Simulation summary

Co3Fe2, thin film exposing the (0001) face, ~10 Å thick ({111} of the parent cubic lattice), outermost Fe replaced by Mn by LDA => work function 5.57 eV
ZnMn2Zr3 (space group P4/mmm), (101) facet, film 12.1 angstroms in thickness by PBEsol => work function 3.64 eV
W2Si (space group Fddd), (010) surface, 4.2 Å film by PBEsol => work function 4.27 eV
manganese selenide (space group P63/mmc), (11-20) facet, film 9.4 angstroms in thickness by LDA (remark: not the ground state) => work function 4.80 eV
CeCrS3 (space group Pnma), (010) surface, 5.6 Å film by PBEsol => work function 4.66 eV
PtFeSc2, thin film exposing the (110) face, around 11 angstroms thick, outermost iron swapped out for cobalt by r2SCAN => work function 3.95 eV
CuFeZr3 (space group C2/m), (100) facet, film 11.8 angstroms in thickness by PBEsol => work function 3.00 eV
Au4Lu (space group I4/m), (110) facet, film 14.1 angstroms in thickness by r2SCAN => work function 4.81 eV